First-principles data

- Co2PtPdSi2 (P4mm), +1.5% uniaxial strain along [110]: r2SCAN meta-GGA mean ε_trans -0.407 %
- Ge3Si5 (R3m), +1.6% uniaxial strain along [0001]: HSE06 hybrid DFT mean ε_trans -0.245 %
- anatase TiO2 (I41/amd, tetragonal), +1.5% uniaxial strain along [110]: r2SCAN meta-GGA mean ε_trans -0.618 %
- tetragonal WO3 (P4/ncc, tetragonal), -1.5% uniaxial strain along [110]: r2SCAN meta-GGA mean ε_trans -0.131 %
- copper zinc tin sulfide Cu2ZnSnS4 (I-4, tetragonal), +2% uniaxial strain along [001]: HSE06 hybrid DFT mean ε_trans -0.756 %
- ordered ZnSi0.5Ge0.5Se3 (R3, rhombohedral), -0.75% uniaxial strain along [0001]: r²SCAN+D3(BJ) mean ε_trans 0.048 %
- Ca2BiBr (R-3m), -1% uniaxial strain along [0001]: HSE06 hybrid DFT mean ε_trans 0.217 %
- AlBN2 (R3m, rhombohedral), -0.75% uniaxial strain along [0001]: r2SCAN meta-GGA mean ε_trans 0.111 %
- copper aluminum sulfide CuAlS2 (P63/mmc, hexagonal), -1.2% uniaxial strain along [11-20]: r2SCAN meta-GGA mean ε_trans 0.223 %
- ferroelectric LiTaO3 (R3c), +3% uniaxial strain along [0001]: r2SCAN meta-GGA mean ε_trans -0.816 %
- HfSnSe2Te2 (P-3m1), -3.6% uniaxial strain along [0001]: r²SCAN+D3(BJ) mean ε_trans 0.481 %
- ZrNbSe4 (I-4m2), -1% uniaxial strain along [001]: DFT (PBEsol) mean ε_trans 0.055 %
- LaIr2B2N (I4/mmm), +0.8% uniaxial strain along [001]: r2SCAN meta-GGA mean ε_trans -0.268 %
- cesium actinium fluoride CsAcF4 (P4/mmm, tetragonal), +3% uniaxial strain along [001]: r2SCAN meta-GGA mean ε_trans -0.598 %
- Ru-Ni-Cu compound RuNi2Cu (P-6m2, hexagonal), -2.25% uniaxial strain along [1-100]: r2SCAN meta-GGA mean ε_trans 0.765 %
- ZnCd2Se3 (P3m1), -2% uniaxial strain along [0001]: HSE06 hybrid DFT mean ε_trans 0.608 %
- chalcopyrite AgInSe2, -3% uniaxial strain along [110]: HSE06 hybrid DFT mean ε_trans 1.046 %
- InAl4P4Sb (R3m), +3% uniaxial strain along [11-20]: r2SCAN meta-GGA mean ε_trans -0.756 %
- Ge2S3 (R-3, rhombohedral), -1% uniaxial strain along [0001]: r²SCAN+rVV10 mean ε_trans 0.120 %
- 15R-SiC, -0.8% uniaxial strain along [11-20]: HSE06 hybrid DFT mean ε_trans 0.116 %
- AlBNP (P3m1, trigonal), -3% uniaxial strain along [1-100]: r2SCAN meta-GGA mean ε_trans 0.506 %
- tetragonal MnN, -1.5% uniaxial strain along [110]: r2SCAN meta-GGA mean ε_trans 0.433 %
- HfZrTa2Ge2 (I4mm), -0.5% uniaxial strain along [110]: r2SCAN meta-GGA mean ε_trans 0.073 %
- scandium bismuth sulfide ScBiS3 (R3c, rhombohedral), +0.8% uniaxial strain along [1-100]: HSE06 hybrid DFT mean ε_trans -0.267 %
- Mg3BN3 (P4/mmm), -1.2% uniaxial strain along [110]: r2SCAN meta-GGA mean ε_trans 0.377 %
- KMg4SbBi2 (P4/mmm, tetragonal), +0.8% uniaxial strain along [001]: HSE06 hybrid DFT mean ε_trans -0.084 %
- B3N2As (I-4m2, tetragonal), -2.4% uniaxial strain along [001]: r2SCAN meta-GGA mean ε_trans 0.528 %
- Sn2S2SeTe (P3m1), +1% uniaxial strain along [1-100]: r²SCAN+D3(BJ) mean ε_trans -0.341 %
- TaCoGe (P4/nmm), -0.75% uniaxial strain along [001]: r2SCAN meta-GGA mean ε_trans 0.262 %
- LiNbO3-type ZnGeO3, -2% uniaxial strain along [11-20]: r2SCAN meta-GGA mean ε_trans 0.627 %
- Sc2GeTe (P63/mmc, hexagonal), +2.4% uniaxial strain along [11-20]: r2SCAN meta-GGA mean ε_trans -0.620 %
- Hf2ZrCN2 (P3m1, trigonal), +1.5% uniaxial strain along [11-20]: r2SCAN meta-GGA mean ε_trans -0.330 %